First-principles data

Formula & Case & Method & Remark & Result \\
\hline
OH-terminated α-cristobalite SiO$_{2}$(101) bearing 4.9 single Si–OH groups per square nanometer & C atom (in C6H19AlN3; bonded to 3 H and N; C-N 1.48 Å; one of 2 alike) of reacted Al(NMe2)3 (turned into C6H19AlN3 (with H from the slab, on O)), adsorbate coverage of 0.61 per nm² & r2SCAN ΔSCF on r2SCAN+rVV10 geometries & its lab check passed, but had no case like this; other products may be lower & BE(C 1s) relative to E$_{vac}$ of the surface prior to adsorption (single-line experimental calibration) 291.84 eV \\
clean Si-Co-Si trilayer-terminated CoSi$_{2}$(111) & C atom (in C4H10AlO; bonded to 3 H and Al) of reacted AlMe2(OiPr) (split into C4H10AlO (on Co and Si) and CH3 (on Si)), adsorbate coverage of 0.91 per nm² & PBEsol ΔSCF on r2SCAN+rVV10 geometries & its lab check passed, but had no case like this; other products may be lower & BE(C 1s) relative to the Fermi edge with single-line experimental calibration 283.89 eV \\